Pd5Pt3Te12 [Pm]
functional: OFR2
remark: doubtful: it includes the strain energy of another functional's geometry
formation energy referenced to the R$\bar{3}$m phases of Pt$_{2}$Te$_{3}$ and Pd$_{2}$Te$_{3}$: 8.927 meV/atom